[r2SCAN] A15 Ta3Sn: shear modulus = 39 GPa, Young's modulus = 110 GPa
[r2SCAN] SrNiIn4 (No. 63): shear modulus = 32 GPa, Young's modulus = 81 GPa
[r2SCAN+U] Ba3Fe2O6 (No. 14): shear modulus = 22 GPa, Young's modulus = 58 GPa
[r2SCAN+U] Gd2MoO6 (I41/acd): shear modulus = 48 GPa, Young's modulus = 128 GPa